Calculated properties

Ge(100)-(2×1) with the dangling bond of each dimer atom saturated by H, gain peak (mostly the wag of CH2 bonded to C and N) in the infrared difference spectrum (after less before, reacting groups only, field normal to the surface, 20 cm-1 line width) of the step Ge-H* + Hf(NEtMe)4 → Ge-Hf(NEtMe)3* + HNEtMe, lateral cell size 1.3 nm² | r2SCAN+rVV10 (remark: not checked against measurements; this method's intensities are noisy on Si and Ge, and weak ones by twofold or more; the product may have lower forms) | IR intensity increase ΔI per cell, as one line of the same peak height: 23 km/mol